At the rigid-ion Morse (force field) level, Zn<sub>4</sub>MgO<sub>5</sub> (space group I-4m2, #119) ((110) plane strained biaxially by +2%) shows an energy relative to the unstrained structure of 1.937 meV atom⁻¹ and a mean in-plane stress σ<sub>∥</sub> (positive = tensile) of 1.253 GPa.
According to SevenNet-l3i5 (machine-learned potential), Ti<sub>3</sub>SrBa<sub>2</sub>O<sub>9</sub> (space group Cmmm, #65) ((001)-plane biaxial strain: +3%, cell clamped out of plane) has an energy relative to the unstrained structure of 25.52 meV atom⁻¹ and a mean in-plane stress σ<sub>∥</sub> (positive = tensile) of 9.880 GPa.
According to MACE-MPA-0 (machine-learned potential), InGa2AlSb4 (space group R3m) (-3% uniaxial strain along [11-20]) has an energy relative to the unstrained structure of 5.678 meV atom⁻¹ and a uniaxial stress σ (positive in tension) of -1.940 GPa.
According to rev-vdW-DF2, Ge<sub>2</sub>BiSb<sub>3</sub>Te<sub>8</sub> (space group Pm, #6) ((001) plane strained biaxially by +2%) has an energy relative to the unstrained structure of 5.115 meV atom⁻¹ and a mean in-plane stress σ<sub>∥</sub> (positive = tensile) of 1.291 GPa.
At the MACE-MPA-0+D3(BJ) (machine-learned potential) level, Mo<sub>2</sub>Se<sub>3</sub>Te (space group P3m1, #156) ((0001) plane strained biaxially by -0.75%) shows an energy relative to the unstrained structure of 1.211 meV atom⁻¹ and a mean in-plane stress σ<sub>∥</sub> (positive = tensile) of -1.232 GPa.
According to EAM (force field), Co<sub>3</sub>Fe (space group Pmmm, #47) (+2% strain applied along the [010] axis) has an energy relative to the unstrained structure of 1.040 meV atom⁻¹ and a uniaxial stress σ (positive in tension) of 1.654 GPa.
At the PET-OMAD-S (machine-learned potential) level, Ga<sub>4</sub>InP<sub>3</sub>As<sub>2</sub> (space group R3m, #160) (+2% strain applied along the [0001] axis) shows an energy relative to the unstrained structure of 3.424 meV atom⁻¹ and a uniaxial stress σ (positive in tension) of 2.448 GPa.
At the GFN1-xTB (tight binding) level, Ga<sub>5</sub>InN<sub>6</sub> (space group Cm, #8) (+3% strain applied along the [001] axis) shows an energy relative to the unstrained structure of 5.965 meV atom⁻¹ and a uniaxial stress σ (positive in tension) of 4.665 GPa.
At the PET-OMAD-S (machine-learned potential) level, Sn<sub>2</sub>CuPt (space group P-3m1, #164) ((0001) plane strained biaxially by -0.8%) shows an energy relative to the unstrained structure of 1.404 meV atom⁻¹ and a mean in-plane stress σ<sub>∥</sub> (positive = tensile) of -1.453 GPa.
According to PET-OMat-S (machine-learned potential), W<sub>4</sub>TiHf (space group F-43m, #216) (strained +4.5% in shear between [001] and [110]) has an energy relative to the unstrained structure of 11.95 meV atom⁻¹ and a τ of 4.727 GPa.
At the PBE+D3 level, Ga<sub>3</sub>In<sub>2</sub>As<sub>5</sub> (space group C2, #5) (-3.6% strain applied along the [100] axis) shows an energy relative to the unstrained structure of 7.325 meV atom⁻¹ and a uniaxial stress σ (positive in tension) of -2.651 GPa.
According to DFT-PBEsol, Ge<sub>4</sub>Si<sub>3</sub> (space group R3m, #160) ((0001) plane strained biaxially by -3.6%) has an energy relative to the unstrained structure of 36.81 meV atom⁻¹ and a mean in-plane stress σ<sub>∥</sub> (positive = tensile) of -7.766 GPa.
At the DFT-PBEsol level, ZrHfGe<sub>2</sub>O<sub>8</sub> (space group I-4, #82) ((001) plane strained biaxially by -0.75%) shows an energy relative to the unstrained structure of 1.917 meV atom⁻¹ and a mean in-plane stress σ<sub>∥</sub> (positive = tensile) of -3.678 GPa.
At the Tersoff (force field) level, Ge<sub>5</sub>Si<sub>3</sub> (space group P3m1, #156) ((0001)-plane biaxial strain: +2.4%, cell clamped out of plane) shows an energy relative to the unstrained structure of 15.66 meV atom⁻¹ and a mean in-plane stress σ<sub>∥</sub> (positive = tensile) of 4.593 GPa.
At the DFT (LDA) level, Ti<sub>2</sub>LaKO<sub>6</sub> (space group P4/mmm, #123) (strained +1.2% in shear between [100] and [001]) shows an energy relative to the unstrained structure of 0.573 meV atom⁻¹ and a τ of 1.320 GPa.
At the DFT (LDA) level, Sn<sub>3</sub>Pb<sub>3</sub>S<sub>5</sub>Se (space group Cm, #8) ((001) plane strained biaxially by -4.5%) (remark: doubtful: the cells may differ in a second way, such as a distortion that only some of them made, so their differences needn't come from the stated change) shows an energy relative to the unstrained structure of 29.30 meV atom⁻¹.
According to SevenNet-0 (machine-learned potential), antiperovskite GaCr<sub>3</sub>N ((001)-plane biaxial strain: -3.6%, cell clamped out of plane) has an energy relative to the unstrained structure of 57.08 meV atom⁻¹ and a mean in-plane stress σ<sub>∥</sub> (positive = tensile) of -25.90 GPa.
According to rev-vdW-DF2, ordered MoS$_{0.25}$Se$_{0.25}$Te$_{1.5}$ (space group Pm, No. 6) (+1.5% uniaxial strain along [010]) has an energy relative to the unstrained structure of 1.989 meV atom⁻¹ and a uniaxial stress σ (positive in tension) of 1.817 GPa.
According to PBE+D3(BJ), In3GaSe4 (space group P3m1) (+1% uniaxial strain along [11-20]) has an energy relative to the unstrained structure of 0.488 meV atom⁻¹ and a uniaxial stress σ (positive in tension) of 0.579 GPa.
At the DFT-PBEsol level, TiCoCuO<sub>4</sub> (space group Imma, #74) ((001)-plane biaxial strain: -1.5%, cell clamped out of plane) shows an energy relative to the unstrained structure of 7.252 meV atom⁻¹ and a mean in-plane stress σ<sub>∥</sub> (positive = tensile) of -7.584 GPa.
According to vdW-DF-cx, WO<sub>3</sub> (tungstia) (space group Pm-3m, #221) (-4.5% strain applied along the [001] axis) has an energy relative to the unstrained structure of 67.09 meV atom⁻¹ and a uniaxial stress σ (positive in tension) of -36.55 GPa.
According to PET-OMat-S+D3(BJ) (machine-learned potential), SrZrO<sub>3</sub> (strontium zirconium trioxide) (space group Imma, #74) ((001) plane strained biaxially by -2.4%) has an energy relative to the unstrained structure of 14.37 meV atom⁻¹ and a mean in-plane stress σ<sub>∥</sub> (positive = tensile) of -7.119 GPa.
According to DFT-PBEsol, a two-dimensional crystal of MoWSe<sub>3</sub>Te (uniaxial strain of +1.5% parallel to the shortest primitive vector) has an energy relative to the unstrained structure of 2.255 meV atom⁻¹ and an in-plane uniaxial stress (+ tensile, − compressive) of 1.582 N/m.
At the SevenNet-l3i5 (machine-learned potential) level, Na$_2$CoGeO$_4$ (space group Pmn2$_1$) (+2% biaxial strain in the (100) plane) shows an energy relative to the unstrained structure of 4.422 meV atom⁻¹ and a mean in-plane stress σ<sub>∥</sub> (positive = tensile) of 2.528 GPa.